Simulation summary

Crystal; Symmetry; Functional; Result
NaLaNb2O7; I-4m2, tetragonal; hybrid DFT (HSE06); computed band gap 3.07 eV
OsSbS; P21/c; r2SCAN+rVV10; "energy release (−ΔE) on reactive uptake of O2 4.50 eV per molecule; gravimetric O2 uptake in the first step 7.0 %"
Cd2Ge2As3P; C2; hybrid DFT (HSE06); computed band gap 0.82 eV
Y4ZrN5; I4/m, tetragonal; the RPA on the bulk modulus (on r2SCAN's orbitals); random phase approximation (RPA) bulk modulus B 189 GPa